{"compound": "lead titanium oxide (PbTi4O9)", "space_group": "C2, monoclinic", "method": "MACE-MPA-0 (machine-learned potential)", "volume [Å³ per atom]": 14.4}
{"compound": "ordered Na0.5Li0.5SnCl3", "space_group": "R3, rhombohedral", "method": "PBEsol", "elastic constant C13 [GPa]": 11.19, "elastic constant C33 [GPa]": 20.58, "elastic constant C44 [GPa]": 6.73, "Poisson's ratio (Hill average)": 0.364, "longitudinal speed of sound in a polycrystal [km/s]": 2.743, "transverse speed of sound in a polycrystal [km/s]": 1.267}
{"compound": "corundum-type V2O3", "space_group": "R-3c", "system": "+1% biaxial strain in the (11-20) plane, other dimensions held", "method": "PBEsol", "magnetic moment [μB per atom]": 0.44}
{"compound": "Zr6GeBi2", "space_group": "P-62m", "system": "P-62m order with 42% unlike pairs", "method": "r²SCAN", "density of states within about 0.4 eV of the Fermi level [states/eV per atom]": 0.541, "energy relative to the P-62m order with 50% unlike pairs [meV/atom]": 112.0}
{"compound": "Rb2SeCl4Br2", "space_group": "I4/mmm, tetragonal", "method": "HSE06", "formation energy [eV per atom]": -1.09}
{"compound": "Tl3SbF6", "space_group": "R3, rhombohedral", "method": "r2SCAN+rVV10", "volume [Å³ per atom]": 19.3}
{"compound": "silver copper germanide (AgCu6Ge)", "space_group": "P-6m2, hexagonal", "method": "SCAN", "remark": "doubtful: it includes the strain energy of another functional's geometry", "formation energy [eV per atom]": 0.02}
{"compound": "Ti8Ir intermetallic", "space_group": "I4/mmm, tetragonal", "method": "MS0", "density of states within about 0.2 eV of the Fermi level [states/eV per atom]": 1.684}